DFT results

HfBeSi [I41md]
functional: r2SCAN+rVV10, from the Fermi surface
mean plasma energy ħω_p: 2.19 eV

Ag₂Au₃Ga [C2/c]
functional: r2SCAN, from the Fermi surface
mean plasma energy ħω_p: 6.68 eV

MgAu₃ [Pm3̄m]
functional: r2SCAN, from the Fermi surface
mean plasma energy ħω_p: 8.51 eV

ZnAl₂Ge [P4/mmm]
functional: r2SCAN, from the Fermi surface
mean plasma energy ħω_p: 11.60 eV

HfTaB₄ [P6/mmm]
functional: r2SCAN, from the Fermi surface
mean plasma energy ħω_p: 7.37 eV

Ti₃N [R3̄c]
functional: r2SCAN, from the Fermi surface
mean plasma energy ħω_p: 2.75 eV

AuBi₂ [P3̄m1]
functional: r2SCAN+rVV10, from the Fermi surface
mean plasma energy ħω_p: 7.47 eV

LiGe [Cmcm]
functional: r2SCAN, from the Fermi surface
mean plasma energy ħω_p: 6.34 eV

TaW₃C₄ [P6̄m2]
functional: r2SCAN, from the Fermi surface
mean plasma energy ħω_p: 4.24 eV

Ag₃Sn [I4/mmm]
functional: r2SCAN+rVV10, from the Fermi surface
mean plasma energy ħω_p: 7.05 eV

NaY₂S₃ [P6₃/mmc]
functional: r2SCAN, from the Fermi surface
mean plasma energy ħω_p: 2.58 eV

AgAuZn₂ [Fm3̄m]
functional: r2SCAN, from the Fermi surface
mean plasma energy ħω_p: 9.28 eV

ThCu₅Sn [Pnma]
functional: r2SCAN+rVV10, from the Fermi surface
mean plasma energy ħω_p: 2.14 eV

half-Heusler VCoSb
functional: r2SCAN, from the Fermi surface
mean plasma energy ħω_p: 1.90 eV

ScReC₂ [P6₃/mmc]
functional: r2SCAN, from the Fermi surface
mean plasma energy ħω_p: 1.95 eV

TaSi₂ [Fddd]
functional: r2SCAN, from the Fermi surface
mean plasma energy ħω_p: 3.97 eV
experimental value: TaSi2 (P6222): plasma energy 2.7 eV (optical)

θ-Ni₂Si [P6₃/mmc]
functional: r2SCAN, from the Fermi surface
mean plasma energy ħω_p: 5.48 eV
experimental value: Ni2Si (Pnma): plasma energy 2.4 eV (optical)

ReIr [Pmma]
functional: r2SCAN, from the Fermi surface
mean plasma energy ħω_p: 5.99 eV

Y₂ThRu₆ [C2/c]
functional: r2SCAN, from the Fermi surface
mean plasma energy ħω_p: 2.65 eV

ZrGe [Pnma]
functional: r2SCAN, from the Fermi surface
mean plasma energy ħω_p: 2.37 eV

Cu₃Zn [I4/mmm]
functional: r2SCAN, from the Fermi surface
mean plasma energy ħω_p: 9.40 eV

Ca₄AuTe₃ [Pm3̄m]
functional: r2SCAN, from the Fermi surface
mean plasma energy ħω_p: 1.76 eV

Hg2AsF6 [I4/mmm]
functional: r2SCAN+rVV10, from the Fermi surface
mean plasma energy ħω_p: 2.20 eV

Pt₃Cu₂In₃ [Cmcm]
functional: r2SCAN, from the Fermi surface
mean plasma energy ħω_p: 5.64 eV

Ni₃Sn [Fm3̄m]
functional: r2SCAN, from the Fermi surface
mean plasma energy ħω_p: 5.99 eV

NaSn₂S₄ [Fd3̄m]
functional: r2SCAN+rVV10, from the Fermi surface
mean plasma energy ħω_p: 2.88 eV

Ba2BiHfO6 [Fm-3m]
functional: r2SCAN, from the Fermi surface
mean plasma energy ħω_p: 2.69 eV

Sn₃SbAs₂ [P3̄m1]
functional: r2SCAN+rVV10, from the Fermi surface
mean plasma energy ħω_p: 7.85 eV

Ag₃SeS₂ [I4̄m2]
functional: r2SCAN, from the Fermi surface
mean plasma energy ħω_p: 4.68 eV

Cu₆Al₂Si [Immm]
functional: r2SCAN, from the Fermi surface
mean plasma energy ħω_p: 6.03 eV

SrZn4Ge [P-6m2]
functional: r2SCAN, from the Fermi surface
mean plasma energy ħω_p: 5.40 eV

Pb₃SbTe₂ [P3̄m1]
functional: r2SCAN+rVV10, from the Fermi surface
mean plasma energy ħω_p: 4.13 eV